With r²SCAN, we obtain for IrCoWV (No. 47) a colour CIELAB (L*) of 83, a colour CIELAB (a*) of -1, a colour CIELAB (b*) of 1 and a colour CIELAB (C*) of 1.
With r²SCAN, we obtain for La12AlSi5 (Immm) a volume of 30.4 Å³/atom.
With r²SCAN, we obtain for half-Heusler BiIrHf an energy of formation of -0.71 eV/atom.
With r²SCAN, we obtain for nickelphosphide (trinickel phosphide) a field gradient Vzz (P) of -0.92 ×10²¹ V/m² and a field gradient's asymmetry (P) of 0.73.
With r²SCAN, we obtain for Ba2Sr2Sn15 (R-3m) a resistivity times mean free path along worst axis of 27.2 ×10⁻¹⁶ Ω m².
With r²SCAN, we obtain for MnWHf (No. 74) (remark: metallic, and in good metals electrons carry most of the heat) a bulk over shear modulus of 2.09, a longitudinal sound speed of 4.63 km/s, a transverse sound speed of 2.50 km/s, a mean sound speed of 2.79 km/s, a Debye temperature of 327 K and a minimum lattice thermal conductivity of 0.83 W/(m K).
With r2SCAN+rVV10, we obtain for TlNa₂AsCl₆ (No. 146) an electrons per atom (filled shells, Tl 6s) of 1.9, a band centre from the valence band top (filled shells, Tl 6s) of -3.34 eV, an electrons per atom (filled shells, Tl 6p) of 0.7, an electrons per atom (filled shells, As 4s) of 2.0, a band centre from the valence band top (filled shells, As 4s) of -9.37 eV and an electrons per atom (filled shells, As 4p) of 2.2.
Calculations on Pt3Sb2S2 (I213) with r²SCAN yield a mean Bader charge (Pt) of -0.26 e, a mean Bader charge (Sb) of 0.78 e and a mean Bader charge (S) of -0.39 e.
Calculations on C₁₀H₈ClN (No. 29) with r2SCAN+rVV10 yield a mean electron mass of 4.80 m_e.
With HSE06, we obtain for MgCaSbI (No. 166) a calculated band gap of 2.07 eV.
Calculations on Fe2TiSb (Fm-3m) with r²SCAN yield an interband ε2 (3 eV) of 22 and an interband ε2 (5 eV) of 9.4.
Calculations on Fr2MnH5 (I4mm) with r2SCAN shifted to the HSE06 gap yield an onset of direct absorption at 1 per μm of 3.23 eV, a calculated onset above band gap of 0.16 eV, an onset of direct absorption at 10 per μm of 3.33 eV, a direct absorption at 589 nm of 0.00 per μm and an efficiency of an ideal solar cell 0.5 μm thick by direct absorption of 2.2 %.
With r²SCAN, we obtain for Al₄CuPt₃Sr₂ (No. 115) a mean Bader charge (Sr) of 1.40 e, a mean Bader charge (Pt) of -2.85 e, a mean Bader charge (Cu) of -0.94 e and a mean Bader charge (Al) of 1.67 e.
With r²SCAN, we obtain for HfTaNb3 (Cmcm) a states at Fermi level with spin-orbit coupling of 1.44 per eV per atom and a cohesive energy with spin-orbit coupling of 6.46 eV/atom.
Calculations on strontium orthoplumbate (No. 55) with r²SCAN yield a hole mass (along b) of 2.3 m_e, a hole mass (along a) of 3.9 m_e and a hole mass (along c) of 6.8 m_e.
With r²SCAN, we obtain for Pd₄Zr₃Ge₂Si₂ (No. 71) a wavelength (dip in reflectance) of 560 nm and a reflectance (dip in reflectance) of 47 %.